Boltzmann equation in r2SCAN run on MgVO3 [Cmcm] (remark: without scattering by spins) finished: κph anisotropy ratio (max/min, 300 K, r2SCAN-BTE) = 1.36, 300 K lattice thermal conductivity (LTC) in the lowest-κ direction from r2SCAN Boltzmann transport calculations = 10.27 W/mK, average κL (r2SCAN, 300 K) = 12.67 W/mK
Boltzmann equation in r2SCAN run on orthorhombic Zr₃RhO [Cmcm] (remark: without scattering by electrons; metallic, and in good metals electrons carry most of the heat; the lattice part leaves out scattering by electrons, so may be too high) finished: κph anisotropy ratio (max/min, 300 K, r2SCAN-BTE) = 1.48, lowest directional κL at 300 K (r2SCAN) = 3.37 W/mK, average κL at 300 K (BTE, r2SCAN) = 4.32 W/mK
Boltzmann equation in r2SCAN run on monoclinic Mg₂CdSe₃ [Cc] finished: κph anisotropy ratio (max/min, 300 K, r2SCAN-BTE) = 1.15, 300 K lattice thermal conductivity (LTC) in the lowest-κ direction from r2SCAN Boltzmann transport calculations = 5.53 W/mK, mean phonon Γ/ω at 300 K (r2SCAN BTE) = 0.94 %, average κL at 300 K (BTE, r2SCAN) = 5.86 W/mK
Boltzmann equation in r2SCAN run on monoclinic Hg₂CdS₃ [Cc] finished: κph anisotropy ratio (max/min, 300 K, r2SCAN-BTE) = 1.38, 300 K lattice thermal conductivity (LTC) in the lowest-κ direction from r2SCAN Boltzmann transport calculations = 0.49 W/mK, mean phonon Γ/ω at 300 K (r2SCAN BTE) = 7.16 %, average κL (r2SCAN, 300 K) = 0.566 W/mK
Boltzmann equation in r2SCAN+rVV10 run on orthorhombic Y₃InTe₂ [Immm] (remark: without scattering by electrons; metallic, and in good metals electrons carry most of the heat; the lattice part leaves out scattering by electrons, so may be too high) finished: κph anisotropy ratio (max/min, 300 K, r2SCAN-BTE) = 1.65, 300 K lattice thermal conductivity (LTC) in the lowest-κ direction from r2SCAN Boltzmann transport calculations = 13.94 W/mK, average lattice thermal conductivity at 300 K (r2SCAN+rVV10) = 16.97 W/mK
Boltzmann equation in r2SCAN+rVV10 run on tetragonal MgGa₂Te₄ [I4̄] finished: κph anisotropy ratio (max/min, 300 K, r2SCAN-BTE) = 1.37, 300 K lattice thermal conductivity (LTC) in the lowest-κ direction from r2SCAN Boltzmann transport calculations = 3.66 W/mK, mean relative phonon linewidth at 300 K (dispersion-corrected r2SCAN) = 0.9 %, average κL at 300 K (BTE, r2SCAN) = 4.11 W/mK
Boltzmann equation in r2SCAN run on Ag2FeSnSe4 [I-42m] (remark: without scattering by spins) finished: κph anisotropy ratio (max/min, 300 K, r2SCAN-BTE) = 1.24, 300 K lattice thermal conductivity (LTC) in the lowest-κ direction from r2SCAN Boltzmann transport calculations = 0.96 W/mK, average κL at 300 K (BTE, r2SCAN) = 1.11 W/mK
Boltzmann equation in r2SCAN run on CdWN2 [P63/mmc] (remark: without scattering by electrons; metallic, and in good metals electrons carry most of the heat; the lattice part leaves out scattering by electrons, so may be too high) finished: κph anisotropy ratio (max/min, 300 K, r2SCAN-BTE) = 2.79, 300 K lattice thermal conductivity (LTC) in the lowest-κ direction from r2SCAN Boltzmann transport calculations = 22.72 W/mK, average κL at 300 K (BTE, r2SCAN) = 49.83 W/mK, r²SCAN κl,avg at T = 300 K and grain size d = 50 nm = 19.4 W/mK
Boltzmann equation in r2SCAN run on hexagonal Zr₂N₂Po [P6₃/mmc] (remark: without scattering by electrons; metallic, and in good metals electrons carry most of the heat; the lattice part leaves out scattering by electrons, so may be too high) finished: κph anisotropy ratio (max/min, 300 K, r2SCAN-BTE) = 2.44, 300 K lattice thermal conductivity (LTC) in the lowest-κ direction from r2SCAN Boltzmann transport calculations = 5.78 W/mK, average κL (r2SCAN, 300 K) = 11.32 W/mK
Boltzmann equation in r2SCAN+rVV10 run on triclinic In₅SnSb₃Te [P1] (remark: without scattering by electrons) finished: κph anisotropy ratio (max/min, 300 K, r2SCAN-BTE) = 1.03, 300 K lattice thermal conductivity (LTC) in the lowest-κ direction from r2SCAN Boltzmann transport calculations = 5.59 W/mK, average lattice thermal conductivity at 300 K (r2SCAN+rVV10) = 5.7 W/mK
Boltzmann equation in r2SCAN+rVV10 run on tetragonal AgZn₂AlTe₄ [I4̄2m] finished: κph anisotropy ratio (max/min, 300 K, r2SCAN-BTE) = 1.15, 300 K lattice thermal conductivity (LTC) in the lowest-κ direction from r2SCAN Boltzmann transport calculations = 4.08 W/mK, mean relative phonon linewidth at 300 K (dispersion-corrected r2SCAN) = 1.4 %, average κL at 300 K (BTE, r2SCAN) = 4.47 W/mK
Boltzmann equation in r2SCAN run on Zn3SeS2 [Cc] finished: κph anisotropy ratio (max/min, 300 K, r2SCAN-BTE) = 1.16, lowest directional κL at 300 K (r2SCAN) = 16.6 W/mK, mean phonon Γ/ω at 300 K (r2SCAN BTE) = 1.48 %, average κL at 300 K (BTE, r2SCAN) = 17.89 W/mK
Boltzmann equation in r2SCAN run on BaMn2P2 [I4/mmm] (remark: without scattering by spins) finished: κph anisotropy ratio (max/min, 300 K, r2SCAN-BTE) = 1.96, 300 K lattice thermal conductivity (LTC) in the lowest-κ direction from r2SCAN Boltzmann transport calculations = 3.47 W/mK, average κL (r2SCAN, 300 K) = 5.7 W/mK
Boltzmann equation in r2SCAN+rVV10 run on rhombohedral Mo₃Se₃I [R3̄] (remark: without scattering by electrons; metallic, and in good metals electrons carry most of the heat; the lattice part leaves out scattering by electrons, so may be too high) finished: κph anisotropy ratio (max/min, 300 K, r2SCAN-BTE) = 1.05, 300 K lattice thermal conductivity (LTC) in the lowest-κ direction from r2SCAN Boltzmann transport calculations = 4.05 W/mK, average lattice thermal conductivity at 300 K (r2SCAN+rVV10) = 4.11 W/mK
Boltzmann equation in r2SCAN run on orthorhombic HfTi₂N₄ [Cmcm] (remark: without scattering by electrons; metallic, and in good metals electrons carry most of the heat; the lattice part leaves out scattering by electrons, so may be too high) finished: κph anisotropy ratio (max/min, 300 K, r2SCAN-BTE) = 2.67, lowest directional κL at 300 K (r2SCAN) = 5.16 W/mK, average κL at 300 K (BTE, r2SCAN) = 8.08 W/mK
Boltzmann equation in r2SCAN+rVV10 run on rhombohedral Cd₅Te₄S [R3m] finished: κph anisotropy ratio (max/min, 300 K, r2SCAN-BTE) = 1.11, 300 K lattice thermal conductivity (LTC) in the lowest-κ direction from r2SCAN Boltzmann transport calculations = 2.91 W/mK, mean relative phonon linewidth at 300 K (dispersion-corrected r2SCAN) = 3.3 %, average κL at 300 K (BTE, r2SCAN) = 3.13 W/mK
Boltzmann equation in r2SCAN run on ZrGe2O6 [P-31m] finished: κph anisotropy ratio (max/min, 300 K, r2SCAN-BTE) = 1.11, 300 K lattice thermal conductivity (LTC) in the lowest-κ direction from r2SCAN Boltzmann transport calculations = 15.95 W/mK, r2SCAN average phonon linewidth-to-frequency ratio at 300 K = 1.2 %, average κL at 300 K (BTE, r2SCAN) = 17.16 W/mK
Boltzmann equation in r2SCAN run on kesterite-type CZTS finished: κph anisotropy ratio (max/min, 300 K, r2SCAN-BTE) = 1.01, 300 K lattice thermal conductivity (LTC) in the lowest-κ direction from r2SCAN Boltzmann transport calculations = 9.44 W/mK, r2SCAN average phonon linewidth-to-frequency ratio at 300 K = 2.1 %, average κL at 300 K (BTE, r2SCAN) = 9.46 W/mK [lab value: thermal conductivity = 4.72 W/(m K) (300 K)]
Boltzmann equation in r2SCAN run on chalcopyrite zinc silicon arsenide finished: κph anisotropy ratio (max/min, 300 K, r2SCAN-BTE) = 1.08, 300 K lattice thermal conductivity (LTC) in the lowest-κ direction from r2SCAN Boltzmann transport calculations = 20.90 W/mK, r2SCAN average phonon linewidth-to-frequency ratio at 300 K = 0.5 %, average κL at 300 K (BTE, r2SCAN) = 22.01 W/mK [lab value: thermal conductivity = 0.14 W/(cm K) (300 K)]
Boltzmann equation in r2SCAN run on Ga2SbP [R3m] (remark: without scattering by electrons) finished: κph anisotropy ratio (max/min, 300 K, r2SCAN-BTE) = 1.17, 300 K lattice thermal conductivity (LTC) in the lowest-κ direction from r2SCAN Boltzmann transport calculations = 22.61 W/mK, average κL at 300 K (BTE, r2SCAN) = 25.11 W/mK
Boltzmann equation in r2SCAN+rVV10 run on tetragonal Hg₃ZnTe₄ [I4̄2m] (remark: without scattering by electrons) finished: κph anisotropy ratio (max/min, 300 K, r2SCAN-BTE) = 1.16, 300 K lattice thermal conductivity (LTC) in the lowest-κ direction from r2SCAN Boltzmann transport calculations = 0.55 W/mK, average lattice thermal conductivity at 300 K (r2SCAN+rVV10) = 0.61 W/mK
Boltzmann equation in r2SCAN+rVV10 run on GaAl2P3 [Cc] finished: κph anisotropy ratio (max/min, 300 K, r2SCAN-BTE) = 1.14, 300 K lattice thermal conductivity (LTC) in the lowest-κ direction from r2SCAN Boltzmann transport calculations = 35.30 W/mK, mean phonon Γ/ω at 300 K (r2SCAN BTE) = 0.42 %, average lattice thermal conductivity at 300 K (r2SCAN+rVV10) = 37.9 W/mK
Boltzmann equation in r2SCAN run on monoclinic Y₄Ga₂O [P2₁/m] (remark: without scattering by electrons or spins; metallic, and in good metals electrons carry most of the heat; the lattice part leaves out scattering by electrons, so may be too high) finished: κph anisotropy ratio (max/min, 300 K, r2SCAN-BTE) = 1.54, 300 K lattice thermal conductivity (LTC) in the lowest-κ direction from r2SCAN Boltzmann transport calculations = 2.22 W/mK, average κL (r2SCAN, 300 K) = 2.7 W/mK
Boltzmann equation in r2SCAN+rVV10 run on cubic In₇GaSb₈ [F4̄3m] (remark: without scattering by electrons) finished: κph anisotropy ratio (max/min, 300 K, r2SCAN-BTE) = 1.00, 300 K lattice thermal conductivity (LTC) in the lowest-κ direction from r2SCAN Boltzmann transport calculations = 11.28 W/mK, average κL at 300 K (BTE, r2SCAN) = 11.28 W/mK